Calculated properties

Calculations on a P dopant on an Al site (P_Al) in aluminum nitride (AlN) (charge +1, spin 1/2, about Cs symmetry, nucleus: P with 4 N at 1.75 to 1.84 Å, part of the defect and with the most spin) with DFT-HSE06 (remark: this charge is never the stable one) yield a site spin magnetisation (Voronoi-cell integration) of 0.370 electrons, a PAW-sphere s spin population of the atom of 0.047 electrons, a PAW-sphere p spin population of the atom of 0.129 electrons and a N_d↑ − N_d↓ in the atom's PAW sphere of 0.058 electrons.
With DFT-r2SCAN, we obtain for Ta-substituted In2O3 (Ia-3, 3.12% of In atoms replaced, dopant density 9.5×10²⁰ cm⁻³) (periodic array of neutral dopants, site beside 6 O, at the undoped r2SCAN lattice, site symmetry 2, no spin-orbit coupling) (remark: the same calculation in HSE06 missed its lab check; another form is close in energy, and other methods may prefer it) an optical bandgap increase with E_F raised rigidly in the undoped host bands to give the same electron count of 1.716 eV, an optical effective mass of the undoped host in the rigid-band approximation at the same electron concentration of 0.463 m₀ and an unscreened Drude plasma frequency of the pure host with equivalent rigid-band electron doping of 2.38 eV.
Calculations on the gas-phase dissociation InHEt2⁺ → InHEt⁺ + C2H5 with ωB97M-V//ωB97X-D3(BJ) (remark: not checked against measurements) yield a 0 K dissociation energy of 0.81 eV.
Calculations on an In atom (with a share of the trapped electrons; neighbours O at 2.14, 2.15, 2.20 and 2.22 Å; nearest metal In at 3.02 Å; 1.61 Å from the defect) at an O vacancy (charge 0; the missing O was bonded to 4 In; nearest metals In at 1.6 Å, In at 2.0 Å, In at 2.2 Å, In at 2.6 Å and Ga at 3.7 Å) in a-InGaZnO (In:Ga:Zn = 4:1:1) with r²SCAN ΔSCF (remark: not checked against measurements; a learned potential made the glass; it may ionize in a larger cell) yield an indium 3d core-level binding energy minus its mean value in the film without defects of -0.46 eV.